{"formula": "amorphous InGaZnO4 of low density (5.53 g/cm³)", "case": "O atom (bonded to 2 In and 2 Ga; 2.83 Å from the defect) at an O vacancy holding two H (charge +2; as one H on metal and a hydroxyl; the missing O was bonded to 3 In and 1 Ga; nearest metals Ga at 1.9 Å, In at 2.3 Å, In at 2.4 Å, In at 2.6 Å and In at 3.5 Å)", "xc": "DFT (r2SCAN)", "remark": "such values missed their lab check; a learned potential made the glass; includes a lasting rearrangement of the glass", "¹⁷O C_Q [MHz]": 3.85, "electric field gradient asymmetry parameter": 0.65}